{"compound": "α-cristobalite SiO2(101) with 4.9 single silanols per nm²", "system": "band of the bend of OH bonded to Hf and Si (mixed with the Si-O stretch of OH bonded to Si; bend of OH bonded to Si; the higher in wavenumber of 2 such; 2 modes per cell) at the reacting site before the step Hf-O-H* + InMe3 → Hf-O-InMe2* + CH4 (earlier: HfCl4 binds at O-H and loses Cl as HCl, then H2O replaces the grafted group's Cl with OH, releasing HCl (three times)), 1.6 nm² cell", "method": "r2SCAN+rVV10", "remark": "such values missed their lab check in r2SCAN+rVV10", "harmonic wave number of the lowest-energy mode in the band [cm-1]": 996, "highest harmonic frequency in the band [cm-1]": 1015, "harmonic frequency (E ⊥ surface) [cm-1]": 996, "harmonic vibrational frequency (E ∥ surface) [cm-1]": 1005}
{"compound": "otherwise H-covered Si(110)", "system": "band of the Ge-H stretch of GeH3 bonded to Si (4 modes per cell) at the reacting site after the step Ge2H6(g) → GeH3* + GeH3* (at two top atoms that face each other across a trough (bare Si and bare Si)), 1.3 nm² cell", "method": "r2SCAN+rVV10", "remark": "the product may have lower forms", "harmonic wave number of the lowest-energy mode in the band [cm-1]": 2120, "highest harmonic frequency in the band [cm-1]": 2155, "harmonic frequency (E ⊥ surface) [cm-1]": 2129, "harmonic vibrational frequency (E ∥ surface) [cm-1]": 2136}
{"compound": "ruthenium(0001) carrying a quarter monolayer of oxygen in hcp hollows, (2×2)", "system": "band of the bend of CH bonded to two C and Pt (mixed with the rock of CH3 bonded to Pt; the 5th highest in wavenumber of 5 such; 3 modes per cell) at the reacting site after the step Pt(MeCp)Me3 → C9H15Pt* + H* (Pt(MeCp)Me3 dissociates at a C-H bond of the ring's methyl), 1.0 nm² cell", "method": "r2SCAN+rVV10", "remark": "such values missed their lab check in r2SCAN+rVV10; the product may have lower forms", "harmonic wave number of the lowest-energy mode in the band [cm-1]": 809, "highest harmonic frequency in the band [cm-1]": 831}
{"compound": "clean α-Al₂O₃(0001) surface", "system": "band of the symmetric C-H stretch of CH3 bonded to Si (2 modes per cell) at the reacting site after the step SiMe2(NMe2)2 → SiMe2(NMe2)* + NMe2*, 1.4 nm² cell", "method": "r2SCAN+rVV10", "remark": "such values missed their lab check in r2SCAN+rVV10; other bonds also changed, which the equation doesn't show; the product may have lower forms", "harmonic wave number of the lowest-energy mode in the band [cm-1]": 2986, "highest harmonic frequency in the band [cm-1]": 3014, "harmonic frequency (E ⊥ surface) [cm-1]": 3008, "harmonic vibrational frequency (E ∥ surface) [cm-1]": 2987}